First-principles data

O-vacancy defect near the interface of an amorphous Al2O3 film on amorphous SiO2 (0.5 Å deep in a-Al2O3, measured from interface 2) was studied in HISS (remark: one site in one model; includes a wider rearrangement of the stack; a lower structure may be missing; the same calculation in HSE06 missed its lab check), where its defect level (+2/0) above EV of a-Al2O3 equals 4.11 eV.
interstitial O near the orthorhombic Hf0.5Zr0.5O2(100)/amorphous Al2O3 interface (2.4 Å deep in the amorphous Al2O3 measured from interface #1, number of Al bonds 4 for charge 0 e and 3 for charge -2 e) was studied in DFT-HSE06 (remark: one site in one model; a metastable level; not converged with the cell's size; this method missed its lab check), where its defect level (-1/-2) above EV of a-Al2O3 equals 1.71 eV and its thermodynamic transition level (-1/-2), energy below the conduction band minimum of amorphous Al2O3 equals 3.73 eV.
In_P close to the Al2O3–InP(001) interface, InP In-terminated (1.1 Å into the InP from interface 2, the lower cation-terminated (001) face of InP against Al2O3, at a site bonded to 4 In) was studied in DFT-HSE06 (remark: one site in one model; includes a wider rearrangement of the stack; this method missed its lab check), where its defect level (+2/0) above EV of a-Al2O3 equals 2.22 eV, its thermodynamic transition level (+2/0), energy below the conduction band minimum of amorphous Al2O3 equals 3.22 eV, its trap energy ET − EV for the 0/-1 transition, with respect to the InP valence band equals 1.32 eV, its EC − Et (0/-1, InP) equals 0.00 eV, its defect level (0/-1) above EV of a-Al2O3 equals 2.62 eV and its thermodynamic transition level (0/-1), energy below the conduction band minimum of amorphous Al2O3 equals 2.82 eV.
Within DFT-HSE06, an In vacancy in the interfacial region between Al2O3 and the As-terminated In0.5Ga0.5As(001) substrate (8.4 Å into In0.5Ga0.5As from interface 2, lower As-terminated (001) In0.5Ga0.5As against Al2O3, site bonded to 4 As) (remark: one site in one model; the defect moves or rebonds away from this site; not converged with the cell's size; this method missed its lab check) is found to have a defect level (+1/-2) above EV of a-Al2O3 of 4.01 eV and a thermodynamic transition level (+1/-2), energy below the conduction band minimum of amorphous Al2O3 of 1.43 eV.